DFT-r2SCAN run on Co6Zn5In intermetallic (#10) finished: average volume per atom = 12.8 Å3/atom
r2SCAN+rVV10 run on AgGe3Te4 (Pm) (remark: without scattering by electrons; metallic, and in good metals electrons carry most of the heat; the lattice part leaves out scattering by electrons, so may be too high) finished: κ_lat along the a axis at room temperature from the phonon Boltzmann equation in r2SCAN = 1.39 W m⁻¹ K⁻¹, lattice contribution to the thermal conductivity along b at room temperature (Boltzmann transport, r2SCAN meta-GGA) = 1.75 W m⁻¹ K⁻¹, κ_ph ∥ c (300 K, BTE, r2SCAN) = 1.09 W m⁻¹ K⁻¹, κ_L (avg., isotopically pure, 300 K, r2SCAN-BTE) = 1.45 W m⁻¹ K⁻¹, phonon thermal conductivity κ_ph in the direction where it is highest, from the Boltzmann equation with r2SCAN at room temperature = 1.75 W m⁻¹ K⁻¹